r2SCAN+rVV10 run on TiTa2Te6 [C2/m] finished: Ti-3d N(EF) per eV per Ti atom = 0.89, Ta-5d N(EF) per eV per Ta atom = 1.45, Te-5s N(EF) per eV per Te atom = 0.007, Te-5p N(EF) per eV per Te atom = 0.24